At the PET-OMat-S (machine-learned potential) level, tetragonal Al4CuCo2Ru in #139 shows a min. optical phonon freq. at Γ (imag. as negative) of 136.7 1/cm.